InGa₂P₂Sb [Imm2], (010) facet, 4.1 Å film by hybrid DFT (HSE06) → calculated band gap 1.21 eV